With HSE06, we obtain for the (110) surface plane of Zr8N3O2 in C2/m, monoclinic (11.0 Å thick film) a density of states within about 0.2 eV of the Fermi level of 0.401 states/eV per atom.
With SevenNet-0 (machine-learned potential), we obtain for the (001) surface plane of Au5Cu4 in I4/mmm, tetragonal (5.5 Å thick film) a surface energy of 1.18 J/m2.
With rVV10, we obtain for arsenic substituting for tellurium (site 5 of 5) in Zr4SnSe5Te5 in P3m1, trigonal (1 in every 15 substituted) a density of states within about 0.4 eV of the Fermi level of 0.351 states/eV per atom.
With r2SCAN+rVV10, we obtain for neutral antisite tin on the sulfur sublattice (next to 1 Pt and 2 Sn) in Sn3PtS8 in R-3m, rhombohedral (24-atom cell, chemical potentials of the pure elements) (remark: doubtful: it includes the strain energy of another functional's geometry) a defect formation energy of 1.63 eV.